Calculated properties

NaLuTe₂ (R3̄m, No. 166); DFT-r2SCAN; mass density: 6.138 g/cc; average nearest-neighbor distance: 3.086 Å; lattice constant a: 4.347 Å; c: 22.48 Å; average distance from Te to its 6 nearest neighbors: 3.134 Å
zinc-blende BeS, -2% uniaxial strain along [001]; DFT-r2SCAN; mass density: 2.378 g/cc; average nearest-neighbor distance: 2.104 Å; min. S–1NN distance: 2.104 Å; longest S bond length in the first coordination shell: 2.104 Å; avg. transverse strain ε_T: 0.588 % [lab value: unstrained BeS (ZnS type, F-43m): density 2.36 g/cm³]
K₂SnBrI₃ (Immm, No. 71); DFT-r2SCAN; mass density: 3.424 g/cc; average nearest-neighbor distance: 3.146 Å; lattice constant a: 5.748 Å; unit-cell parameter b: 6.114 Å; c: 18.15 Å; avg. NN distance at the K site (9 neighbors): 3.988 Å
HgPb₂ICl₃ (Cm, No. 8); DFT-r2SCAN; mass density: 5.317 g/cc; average nearest-neighbor distance: 2.955 Å; lattice constant a: 16.86 Å; unit-cell parameter b: 4.429 Å; c: 7.983 Å; conventional unit cell angle β: 117.3 degrees
InAlSe₃ (R32, No. 155); DFT-r2SCAN; mass density: 5.437 g/cc; average nearest-neighbor distance: 2.599 Å; lattice constant a: 6.684 Å; c: 17.94 Å; avg. NN distance at the Se site (4 neighbors): 2.670 Å
YVS₄ (I4₁/a, No. 88); DFT-HSE06; mass density: 3.442 g/cc; average nearest-neighbor distance: 2.258 Å; lattice constant a: 6.073 Å; c: 14.03 Å; first-shell ⟨d⟩ at the S site: 2.145 Å
Sc₆In₄AlGa (I4/mmm, No. 139); DFT-r2SCAN; mass density: 5.410 g/cc; average nearest-neighbor distance: 3.036 Å; lattice constant a: 4.470 Å; c: 25.36 Å; average distance from Al to its 12 nearest neighbors: 3.018 Å; average distance from Ga to its 12 nearest neighbors: 3.018 Å
MgCdGe2Bi4 (I-4); DFT-PBEsol; mass density: 6.802 g/cc; average nearest-neighbor distance: 2.778 Å; lattice constant a: 6.594 Å; c: 12.55 Å; average distance from Bi to its 4 nearest neighbors: 2.812 Å
Y₃Lu₃Al₂O₂ (Fmmm, No. 69); DFT-r2SCAN; mass density: 7.230 g/cc; average nearest-neighbor distance: 2.502 Å; lattice constant a: 9.107 Å; unit-cell parameter b: 9.334 Å; c: 9.484 Å; average distance from Y to its 2 nearest neighbors: 2.382 Å
Ca₂MgNBi (P4/mmm, No. 123); DFT-r2SCAN; mass density: 5.109 g/cc; average nearest-neighbor distance: 2.518 Å; average distance from Ca to its 2 nearest neighbors: 2.473 Å; average distance from Mg to its 2 nearest neighbors: 2.175 Å
NaNbO₃ (P4mm, No. 99); DFT-HSE06; mass density: 4.414 g/cc; average nearest-neighbor distance: 2.020 Å; lattice constant a: 3.901 Å; c: 4.052 Å; avg. NN distance at the Na site (4 neighbors): 2.530 Å [lab value: NaNbO3 (lueshite, Pbcm): density 4.44 g/cm³]
Ga3AlN2As2 (Cm); DFT-r2SCAN; mass density: 5.305 g/cc; average nearest-neighbor distance: 2.084 Å; lattice constant a: 13.07 Å; unit-cell parameter b: 3.578 Å; c: 6.211 Å; conventional unit cell angle β: 116.9 degrees
ZrRh₂ (P6₃/mmc, No. 194); DFT-r2SCAN; mass density: 10.25 g/cc; average nearest-neighbor distance: 2.647 Å; lattice constant a: 4.486 Å; c: 5.523 Å; avg. NN distance at the Zr site (11 neighbors): 2.809 Å
Cd₄S₃Se (Pmm2, No. 25); DFT-r2SCAN; mass density: 4.948 g/cc; average nearest-neighbor distance: 2.558 Å; lattice constant a: 4.202 Å; unit-cell parameter b: 8.409 Å; c: 5.934 Å; avg. NN distance at the Cd site (4 neighbors): 2.573 Å
SnPb₆S₃Te₄ (Cm, No. 8); DFT-PBEsol; mass density: 7.681 g/cc; average nearest-neighbor distance: 2.903 Å; lattice constant a: 7.709 Å; unit-cell parameter b: 30.53 Å; c: 4.385 Å; conventional unit cell angle β: 124.4 degrees
Cd₄SSe₂Te (C2/m, No. 12); DFT-r2SCAN; mass density: 6.730 g/cc; average nearest-neighbor distance: 2.781 Å; lattice constant a: 13.46 Å; unit-cell parameter b: 4.041 Å; c: 7.077 Å; conventional unit cell angle β: 100.3 degrees